DFT results

Task: estimate the DFT-LDA result for a sheet of W3MoS8 (Cm) (1 layer).
Answer: ionization energy 6.00 eV